Formula	Space group	System	Method	Remark	Result
cubic Cu (copper)	Fm-3m	pair of substitutional Mn and Ru atoms on the Cu sublattice, 108-site supercell, 4.39 Å apart on lattice sites 4.37 Å apart, 2 shared host neighbours, parallel moments	PBEsol on rescaled r2SCAN geometries	the same calculation in r2SCAN missed its lab check on indium's pairs in Cu and Ag	binding energy (positive if they attract) 0.043 eV
Al2O3 (amorphous, 7.2 surface OH per nm²)	-	surface Al atom (bonded to 5 O, and to O of the adsorbate; 1.8 Å below the adsorbate-free surface's top heavy atom) beside intact adsorbed 2,2,6,6-tetramethyl-3,5-heptanedione (enol), areal coverage of 0.45 per square nanometer	HSE06 ΔSCF on r2SCAN+rVV10 geometries	its lab check passed, but had no case like this; one small patch, and a learned potential made the glass; the surface is metastable, as it has a lower form	core-level Al 2p3/2 binding-energy shift (relative to the substrate's own line) 0.86 eV
low-density SiO2 glass	-	one NO molecule, at the limiting aperture of a single model cell, centered 2.93 Å from the closest atom of the undeformed glass, with a nearest contact of 2.95 Å from diffusant N to network O	r2SCAN on r2SCAN+rVV10 geometries	not checked against measurements; the glass is a bond-switching model; the search can miss sites where the gas takes an electron or reacts; what the saddle joins is unconfirmed; the top is approximate, as no saddle converged	barrier to permeation (highest point of the easiest path through the glass, relative to the free gas) -0.03 eV; barrier to diffusion (highest point of the easiest path through the glass, relative to the lowest site) 0.10 eV
clean MgO(100) surface	-	surface Mg atom (bonded to 5 O, and to F of the adsorbate; 0.3 Å above the adsorbate-free surface's top heavy atom) beside reacted XeF2 (split into Xe (with no bond to the surface) and 2 × F (on Mg)), areal coverage of 0.71 per square nanometer	PBEsol ΔSCF on r2SCAN+rVV10 geometries	its lab check passed, but had no case like this; its calibration, in a metal, may not carry over; other products may be lower	core-level Mg 2p3/2 binding energy (from the vacuum level of the adsorbate-free surface, calibrated to one measured line) 53.75 eV
COOH adsorbed on F-precovered Ir(211) with 12.8 F atoms per nm²	-	1.09 nm² surface supercell	r2SCAN+rVV10//rev-vdW-DF2	the same calculation in rev-vdW-DF2 missed its lab check on clean surfaces	formation energy (against H2O(g), CH4(g) and H2(g)) 1.35 eV; change in adsorption energy from the clean surface (positive if weaker) 0.70 eV
hexagonal NbN (niobium mononitride)	P-6m2	vacancy-assisted Bi migration, Nb-site substitutional–vacancy pair, vacancy also on the Nb site	r²SCAN	-	Bader charge of Bi (in the lowest state) 1.01 e; magnetic moment of Bi (in the lowest state) 0 μB; relaxation volume (in the lowest state) 4.4 Å³; shortest Bi-N distance (in the lowest state) 2.36 Å; shortest Bi-Nb distance (in the lowest state) 2.98 Å
aqueous-phase reaction of OH⁻ with SiH2(SiH3)-SiH3 (Si cluster model) that breaks the Si-Si bond	-	1 explicit waters beyond the reactants, c(etchant) = 1 mol/L, associative	PBE0-D3(BJ)/SMD//B3LYP-D4	this method missed its lab check; with so few waters the separated reactants lie too high, so the etchant seems too reactive	Gibbs energy of the reactant complex relative to the separated reactants (25 °C) 26.7 kJ/mol; Gibbs energy of the first intermediate relative to the separated reactants (adduct, 25 °C) 7.7 kJ/mol; Gibbs energy of the second transition state relative to the separated reactants (Si-Si breaks, 25 °C) 16.6 kJ/mol; Gibbs energy of the second intermediate relative to the separated reactants (with the bond broken and a new group on the center, 25 °C) 11.3 kJ/mol; Gibbs energy of the third transition state relative to the separated reactants (H transfer, 25 °C) 8.2 kJ/mol; Gibbs energy of the product complex relative to the separated reactants (25 °C) -60.2 kJ/mol
an N dangling bond (backed by three Ga) with added F near the interface of SiO2 on the polar faces of Al0.25Ga0.75N	-	1.1 Å into the Al0.25Ga0.75N from interface 2, the N face, (000-1), of Al0.25Ga0.75N against SiO2	HSE06	one site in one model; the defect moves or rebonds away from this site; the site was built around H, so may be tight; a lower structure may be missing; a nearby site is lower; a lower state of another sort isn't counted; not checked against measurements	binding energy (positive if bound) relative to a free F atom (Fermi level at the VBM of Al0.25Ga0.75N) -0.22 eV
a-InGaO (In:Ga = 1:2)	-	O atom (bonded to 3 Ga; 1.90 Å from the defect) at an O vacancy holding one H (charge -1; as H on metal; the missing O was bonded to 1 In and 3 Ga; nearest metals Ga at 1.7 Å, Ga at 1.9 Å, Ga at 2.2 Å, In at 2.5 Å and Ga at 3.4 Å)	HSE06 on r2SCAN geometries	such values missed their lab check; a learned potential made the glass; it may ionize in a larger cell; metals trap two of the electrons, and in HSE06 such forms are almost never as stable as charge +1	quadrupole coupling C_Q of ¹⁷O 5.89 MHz
gas-phase ion-pair formation e⁻ + TaCl(NMe2) → TaCl⁻ + NMe2⁺ (rearranged) + e⁻	-	-	CCSD(T)//ωB97X-D3(BJ)	not checked against measurements; a ground state's spin is unsure	thermochemical threshold energy at 0 K 8.88 eV
amorphous mixed oxide of indium, gallium and zinc in the atomic proportions 1:2:1	-	O atom (bonded to 1 In and 3 Ga at 1.88 to 2.38 Å), no defects, quench #7	HSE06 on r2SCAN geometries	such values missed their lab check; a learned potential made the glass	quadrupole coupling C_Q of ¹⁷O 2.30 MHz
thermal ALD of TiSi2 on Si-terminated C49-TiSi2(021) (axes a < c < b) from Ti(CH3)2Cp2, then SiH3N(CH3)2	-	doses: 10 Pa for 2 s then 100 Pa for 10 s, with 5 s purges	a mean-field microkinetic model on r2SCAN+rVV10//rev-vdW-DF2 (worse than guessing on published processes)	this model missed its lab check; the model has no sink for the precursor's carbon, so any that stays limits growth; no growth of TiSi2, with solid SiC favoured; that may be false, as this functional puts deposition too far uphill	net Si growth per cycle (100 °C) 0.00 atoms/nm²; net Ti growth per cycle (100 °C) 0.00 atoms/nm²; net Si growth per cycle (300 °C) 0.00 atoms/nm²; net Ti growth per cycle (300 °C) 0.00 atoms/nm²; net Si growth per cycle (400 °C) 0.00 atoms/nm²; net Ti growth per cycle (400 °C) 0.00 atoms/nm²
SiBrCl* → SiCl* + Br* on the Si-terminated Mo5Si3(110) surface	-	-	r2SCAN+rVV10//rev-vdW-DF2	not checked against measurements	reaction energy (each species adsorbed separately) -0.50 eV
individual Ag atom on the (0001) surface of Re	-	-	transition-state theory on RPBE with r2SCAN+rVV10's prefactor	the same calculation in r2SCAN+rVV10 missed its lab check on barriers; only a scale, as the barrier is under 3 kT	rate per path of hopping in the easiest direction (100 °C) 8.2e+10 s⁻¹; rate per path of hopping in the easiest direction (250 °C) 1.8e+11 s⁻¹; rate per path of hopping in the easiest direction (400 °C) 2.9e+11 s⁻¹
wurtzite ZnO	P63mc	C on O's site, net spin 1 μB at charge +3 and 0 μB at charge +2, in a metastable form at charge +3	r²SCAN	one charge is never the lowest (negative U); such barriers missed their lab check, and real ones can be far lower	Marcus capture barrier (electron capture at charge +3) 0.04 eV; classical capture barrier from the configuration-coordinate curves (hole capture at charge +2) 0.17 eV; Marcus capture barrier (hole capture at charge +2) 0.16 eV
a-Si3N4 with coverages of 4.3 nm⁻² for F and 4.3 nm⁻² for NH	-	etch step (*N)2(*NH)SiF + HF(g) + H2O(g) → (*N)(*NH)SiF2 + *NH + H2O(g) (HF breaking the Si-N back bond (to *N), with H2O as the proton's relay), fourfold-coordinated Si, initially 1.59 Å from F and 1.69/1.80/1.84 Å from its N neighbors, 1.80 Å bond dissociates, 1.16 nm² simulation cell	r2SCAN+rVV10	a ligand bridges two atoms, which the equation doesn't show; its edge-sharing tetrahedra may be unusually reactive; one patch of a glass that a learned potential made; one site of one small amorphous model; the surface is metastable, as it has a lower form	highest occupied level of the slab (after the step, with any gaseous product gone, relative to vacuum) -6.36 eV; lowest unoccupied level of the slab (after the step, with any gaseous product gone, relative to vacuum) -2.07 eV; change in the cell's outward dipole (after the step, with any gaseous product gone, from the surface before the step) -0.03 e Å
MoF6 adsorbed on bare AlN(10-10)	-	coverage 1.08 per nm², intact	r2SCAN+rVV10	not checked against measurements; the program warned about an electronic state; the gap nearly closes, so it's sensitive to the cell and method; at best metastable, as a reacted form is lower in r2SCAN+rVV10	adsorption energy (negative if bound) -2.84 eV
bulk FeF3	R-3c	etch reaction FeF3(s) + Hhfac(g) → FeF2(hfac)(g) + HF(g)	rev-vdW-DF2//r2SCAN+rVV10	only r2SCAN+rVV10 has a lab check's verdict	overall reaction energy per atom removed 1.54 eV
hydroxylated m-HfO2(-111) with terminal and bridging OH coverages of 2.3 and 2.3 nm⁻²	-	C atom (in C16H41HfN4; bonded to 2 H, N and C; C-N 1.48 Å, C-C 1.52 Å; one of 3 alike) of reacted Hf(NEt2)4 (turned into C16H41HfN4 (with H from the slab, on O)), areal coverage of 0.57 per square nanometer	r2SCAN on r2SCAN+rVV10 geometries	other products may be lower	Bader charge of C (ground state) 0.32 e; Bader charge of C (with the core hole, counting its charge) -0.79 e; adsorbate's gain of Bader electrons with the core hole (which overstates the charge transfer) 0.10; range of the initial-state C 1s shifts over the like atoms (highest less lowest) 0.27 eV
near-interface V_Ga at Al2SiO5/GaN(0001)	-	0.8 Å deep in GaN from interface 1, the Ga-polar (0001) face of GaN in contact with Al2SiO5, coordinated by 3 N and 1 O	HSE06	one site in one model; the defect moves or rebonds away from this site	net spin moment (charge state +4) 1 μB; shortest distance across the vacancy, N-N (charge state +4) 1.09 Å; largest Hirshfeld spin of one atom, on N (charge state +4) 0.76 μB
amorphous In-Ga-Zn oxide (In:Ga:Zn = 1:3:2)	-	O atom (bonded to 1 In, 2 Ga and 1 Zn; 3.93 Å from the defect) at interstitial H (charge -1; as H on metal; nearest metals Ga at 1.6 Å, Zn at 1.8 Å, Ga at 3.1 Å, In at 3.2 Å and Ga at 3.3 Å)	r²SCAN	such values missed their lab check; a learned potential made the glass; usually not the lowest form at this charge; the sign means little, as η is near 1	quadrupole coupling C_Q of ¹⁷O -3.17 MHz; field-gradient asymmetry η 0.94
otherwise hydrogen-terminated Si(110) surface	-	band of the bend of SiH bonded to Ge and two Si (4 modes per cell) at the reacting site after the step Si2H6(g) → Si2H5* + H* (at two bonded surface atoms (bare Si and bare Ge)), 1.3 nm² supercell	GGA-PBEsol	the product may have lower forms	harmonic wavenumber (intensity-weighted mean) 590 cm-1
hydrogen interstitial defect in amorphous In-Si-Zn oxide of metal composition In:Si:Zn = 3:1:2	-	averaged across sites	HSE06 (relaxed in HSE06) + transition-state theory with r2SCAN prefactors	a learned potential made the glass; not checked against measurements; in r2SCAN it would probably ionise first at some sites	log10 of the lowest-barrier hop's rate per second (charge -1, H moves among the metals, at 100 °C) 1.8; log10 of the lowest-barrier hop's rate per second (charge -1, H moves among the metals, at 250 °C) 5.0; log10 of the lowest-barrier hop's rate per second (charge -1, H moves among the metals, at 400 °C) 6.8
amorphous In-Ga oxide (In:Ga = 2:1)	-	Ga atom (neighbours O at 1.90, 1.95, 1.97, 2.00, 2.14 and 2.22 Å; nearest metal Ga at 2.89 Å; 2.63 Å from the defect) at interstitial H (charge +1; as a hydroxyl; nearest metals In at 2.6 Å, Ga at 2.6 Å, In at 2.7 Å, In at 2.8 Å and In at 3.5 Å)	HSE06 on r2SCAN geometries	such values missed their lab check; a learned potential made the glass	quadrupole coupling C_Q of ⁷¹Ga 27.8 MHz; field-gradient asymmetry η 0.13
the aqueous oxidation of the Si-Ge bond of SiH2(GeH3)-GeH3 (a cluster model of SiGe) by HO2⁻	-	no further explicit waters, etchant at 1 mol/L, multistep oxidation	r2SCAN-D4/SMD//B3LYP-D4	this method missed its lab check; with so few waters the separated reactants lie too high, so the etchant seems too reactive	Gibbs energy of the reactant complex relative to the separated reactants (25 °C) 22.1 kJ/mol; Gibbs energy of the intermediate relative to the separated reactants (adduct, 25 °C) -25.7 kJ/mol; Gibbs energy of the second transition state relative to the separated reactants (Ge-O forms, Si-Ge breaks and O-O breaks, 25 °C) -24.5 kJ/mol; Gibbs energy of the product complex relative to the separated reactants (25 °C) -429.1 kJ/mol
P substituting for Ti at the coincidence interface of C54 TiSi2(001) with Ru(0001)	-	0.79 nm²/solute atom, surface cells 1:3, twist θ = 29.9°, ε(Ru) = 2% and 1.4%, a < b < c	GGA-PBEsol	the same calculation in r2SCAN missed its lab check; an idealized interface, with no sites tried inside the Ru; the conductor would break within itself first	Rice-Wang change in the work of separation per solute atom (negative if embrittling) (solute on the Ru fracture surface) -2.89 eV
uncovered (0001) face of cobalt	-	W atom (bonded to 6 F, and to Co of the surface) of intact adsorbed WF6, areal coverage of 1.19 per square nanometer	r2SCAN on r2SCAN+rVV10 geometries	partly dissociated, with a bond stretched by over 18%	Bader charge of W (ground state) 2.60 e; Bader charge of W (with the core hole, counting its charge) 2.18 e; local spin moment of W (ground state) -0.57 μB; local spin moment of W (with the core hole) 0.67 μB; adsorbate's gain of Bader electrons with the core hole (which overstates the charge transfer) 1.24
a regular C-C bond with added 2 H near the interface of SiO2 on the polar faces of 4H-SiC (model 4)	-	1.1 Å into the 4H-SiC from interface 1, the Si face, (0001), of 4H-SiC against SiO2	r²SCAN	one site in one model; shallow levels aren't counted; the passivant doesn't stay bonded at the defect; its depth differs with its charge	stable charge with the Fermi level at the VBM of 4H-SiC 2 e; stable charge with the Fermi level at the CBM of 4H-SiC 0.00 e
*H2O → *OH + *H on Mo(110) predosed with chlorine to 8.9 atoms nm⁻²	-	1.12 nm² surface supercell	harmonic transition-state theory on optB88-vdW//rev-vdW-DF2	the same calculation in rev-vdW-DF2 missed its lab check on clean surfaces' barriers; the barrier may be too high, as the path starts above the reactants' lowest state; the layer rearranges into a higher form than its reference, and a lower one may exist	log10 of the forward rate constant in s⁻¹ (200 °C) -0.3; log10 of the forward rate constant in s⁻¹ (300 °C) 1.4; log10 of the forward rate constant in s⁻¹ (400 °C) 2.7; log10 of the reaction probability per collision from the gas (300 °C, if the layer doesn't block it) -10.4
TS2 structure for aqueous-phase Ge–O scission of Ge(OGeH3)2(OH)-OGeH3 (a molecular model of GeO2) by the OH⁻ anion	-	3 further explicit waters, etchant at 1 mol/L, associative path; at this point: Ge-O breaks	B3LYP-D4/C-PCM	-	Ge-O distance (bond to the leaving group) 2.591 Å; magnitude of the imaginary frequency 110 cm-1
a-InZnO (In:Zn = 1:3)	-	O atom (bonded to 2 In and 2 Zn; 2.86 Å from the defect) at interstitial H (charge -1; as H on metal; nearest metals In at 1.8 Å, Zn at 2.5 Å, Zn at 2.6 Å, Zn at 2.7 Å and Zn at 3.2 Å)	HSE06 on r2SCAN geometries	such values missed their lab check; a learned potential made the glass; usually not the lowest form at this charge	quadrupole coupling C_Q of ¹⁷O -2.56 MHz
Ge	Fd-3m	Pd on Ge's site at the perfect screw dislocation, Burgers vector 1/2⟨110⟩, line along ⟨110⟩, core structure: glide set, reconstructed with a double period, one defect per 16.1 Å of line	r²SCAN	this method missed its lab check in Si; the clean dislocation would itself be charged	binding energy to the dislocation (positive if they attract, charge 0) 1.36 eV